Simulation summary

In<sub>3</sub>BAs<sub>3</sub>Bi in Amm2, #38 by PET-OMat-S (machine-learned potential) -> formation enthalpy 0.20 eV atom⁻¹
Cu<sub>3</sub>In in P-3m1, #164, at 6 GPa by r²SCAN+rVV10 -> mean magnitude of the group velocity on the Fermi surface 8.860 10⁵ m/s
HfTiO4 in Pnc2, +2.4% biaxial strain in the (001) plane, other dimensions held by PBEsol -> hole eff. mass (directional harmonic avg.) 1.411 m_0, strain energy 19.22 meV per atom, mean in-plane normal stress in the tension-positive convention 10.95 GPa
Eu<sub>5</sub>Ir<sub>3</sub>Pb<sub>2</sub> in I2<sub>1</sub>3, #199 by PBE+U -> volume 28.2 Å³/atom
Sn4SSeTe2 in P2/m, monoclinic by PBE -> compression modulus 46 GPa
ordered Si<sub>0.5</sub>Ge<sub>0.5</sub> in Cm, #8, +3% uniaxial strain along [100] by PBEsol -> strain energy 7.913 meV per atom, uniaxial tensile stress (negative in compression) 3.857 GPa
HfWTi<sub>2</sub>O<sub>8</sub> in Pmm2, #25, -0.75% biaxial strain in the (001) plane by PET-MAD-S 1.6 (machine-learned potential) (remark: doubtful: it relaxed to a cell whose proportions differ from the given one's by over 8%) -> strain energy 1.860 meV per atom, mean in-plane normal stress in the tension-positive convention -0.778 GPa
La<sub>2</sub>RuAlO<sub>6</sub> in P4/mmm, #123 by MACE-MPA-0 (machine-learned potential) (remark: without LO-TO splitting) -> highest phonon wavenumber at q = 0 (without LO–TO splitting) 735 cm^-1
ordered Sn<sub>0.5</sub>Ge<sub>0.5</sub>O, sheet by HSE06@PBE -> calculated electronic band gap 2.56 eV
ordered CdSe<sub>0.5</sub>Te<sub>0.5</sub> in R3m, #160 by PBE+D3(BJ) -> shear sound speed (polycrystalline) 1.423 km s⁻¹, elastic Debye temperature θ<sub>D</sub> 152.1 K
Li<sub>2</sub>TaNbO<sub>6</sub> in C2/m, #12, +1.2% uniaxial strain along [100] by PBEsol -> strain energy 0.696 meV per atom, uniaxial tensile stress (negative in compression) 1.931 GPa
LiMn<sub>2</sub>S<sub>4</sub> in Fd-3m, #227 by LDA -> net magnetic moment μ 0.71 μB/atom